Si28B6P4O75 model of BPSG with three B and two P for every 14 Si, reaction P=O + H2O → P(OH)-OH of one molecule with one P=O bond, at one 1.45 Å bond picked as typical, with the attacked P bonded to O at 1.45, O at 1.57, O at 1.57 and O at 1.58 Å, and the double bond's O to P at 1.45 Å, the 1st of 2 such, in the product
functional: r2SCAN+rVV10
remark: the glass is a bond-switching model
distance from the attacked P to the double bond's O: 1.62 Å
distance from the attacked P to the molecule's O: 1.63 Å
distance from the molecule's O to the transferred H: 2.00 Å
distance from the double bond's O to the transferred H: 0.97 Å